DFT results

formula, system, method, remark, Zr 3d5/2 binding energy shift relative to the substrate peak [eV]
monoclinic ZrO₂(001) hydroxylated to 7.5 bridged OH groups/nm², "surface Zr atom (bonded to 6 O, and to O of the adsorbate; 1.1 Å below the adsorbate-free surface's top heavy atom) beside the adsorbed product of the step O-H* + MoO2Cl2 → O-MoO2Cl* + HCl, coverage = 0.93/nm2", HSE06 ΔSCF on r²SCAN+rVV10 geometries, "its lab check passed, but had no case like this; the product may have lower forms; less sure for a transition metal in a compound", -0.12